SiC in No. 216, Al substituting for Si at the C core of a 30° Shockley partial, Burgers vector 1/6⟨112⟩, line along ⟨110⟩, glide plane (111), core structure: glide set, with its core atoms paired along the line, one defect per 12.3 Å of line by dielectric-dependent r2SCAN hybrid on r2SCAN geometries (remark: the same calculation in r2SCAN missed its lab check in Si) → segregation energy to the dislocation for charge state -1, sign chosen so that positive means attraction 0.43 eV
AlN in No. 186, yttrium on the aluminum sublattice at a threading screw dislocation with b = [0001], Burgers vector [0001], line along [0001], lowest core structure found, one defect per 10.0 Å of line by r2SCAN meta-GGA (remark: this method missed its lab check in Si) → segregation energy to the dislocation for charge state 0, sign chosen so that positive means attraction 4.11 eV
ZnO in P63mc, interstitial Cu at the threading edge (a-type) dislocation, Burgers vector 1/3⟨11-20⟩, line along [0001], glide plane (1-100), core structure: 8 ring, one defect per 10.4 Å of line by r2SCAN meta-GGA (remark: this method missed its lab check in Si) → defect–dislocation binding energy at E$_F$ = E$_V$ + 0.18 eV, positive for attraction 1.74 eV, defect–dislocation binding energy at E$_F$ = E$_V$ + 1.19 eV, positive for attraction 1.74 eV
GaAs in F-43m, Cd on Ga's site at the As core of the 90° Shockley partial, Burgers vector 1/6⟨112⟩, line along ⟨110⟩, glide plane (111), core structure: glide set, with the double-period reconstruction, one defect per 16.0 Å of line by r2SCAN meta-GGA (remark: this method missed its lab check in Si; includes the potential of a charged line, which depends on the cell) → segregation energy to the dislocation for charge state -1, sign chosen so that positive means attraction 0.73 eV